Computed values

- amorphous InGaZnO₄ quenched at 270 K/ps, O atom (bonded to 3 In and 1 Ga; 3.62 Å from the defect) at an O vacancy (charge +2; the missing O was bonded to 1 In, 1 Ga and 2 Zn; nearest metals In at 2.2 Å, Ga at 2.4 Å, Zn at 2.4 Å, Zn at 2.5 Å and In at 3.6 Å): HSE06 on r2SCAN geometries (remark: such values missed their lab check; a learned potential made the glass) ¹⁷O NMR quadrupolar coupling parameter C_Q 2.70 MHz